DFT results

crystal	space group	method	remark	net moment [μB per atom]
YAl31C16Se8S8	P1	r2SCAN	-	0.00
Ag8Cd16Ga7AsS32	Cm	r²SCANh	-	0.00
Hg3Se2S	Imm2	PBEsol	-	0.00
Sr2OSe	P4/nmm	r²SCAN+rVV10	-	0.00
Li4Pd2Sn	P1	r²SCAN+rVV10	-	0.00
Ba2SrTeO6	R-3	HSE06	-	0.00
Cu2BeSiTe4	I-42m	r²SCAN+rVV10	-	0.00
HfZn3	Pm-3m	r2SCAN	-	0.00
ordered Hf0.5Ti0.5O2	P21212	r2SCAN	-	0.00
TaAl	Cmmm	r2SCAN	-	0.00
Ga16MoSi15O48	P312	r2SCAN	the magnetic order is undecided	0.03
Hf20VAg3Sn12	P-31m	PBEsol	-	0.00
GaHf3N2	P63/mmc	r²SCANh	-	0.00
EuMg2Ag	Cmcm	r2SCAN	-	0.00
ZrSb2 (zirconium diantimonide)	Pnma	r2SCAN	-	0.00
ordered Hf0.2Zr0.8N	R-3m	PBEsol	-	0.00
Zr3C2	R-3m	r2SCAN	-	0.00
TlGa31O48	P1	r²SCANh	-	0.00
NiAs-type magnesium telluride	P63/mmc	r²SCAN+rVV10	-	0.00
Cr23C6-type Fe23B6	Fm-3m	r2SCAN	-	1.98
Mg7Sn3O2	Cmmm	r2SCAN	-	0.00
Sc17Mo3ReO36	P1	r2SCAN	the magnetic order is undecided	0.04
Cu2GeTeS2	Imm2	r²SCAN+rVV10	-	0.00
NaSr5Ge5N2	Pmmn	r2SCAN	-	0.00
LaRh6GaGe3	P-6m2	r2SCAN	-	0.00
La9Ni5O19	Imma	r2SCAN	-	0.00
LaAg2Al2	P4/nmm	r2SCAN	-	0.00
Mg2Pd2Si	Immm	r2SCAN	-	0.00
TlZnAsO4	P21	r²SCAN+rVV10	-	0.00
Hf2ZrN4	Cmcm	r²SCAN+rVV10	-	0.00
La2IrGa	P21/m	r²SCAN+rVV10	-	0.00
RbLiSe	P4/nmm	r²SCAN+rVV10	-	0.00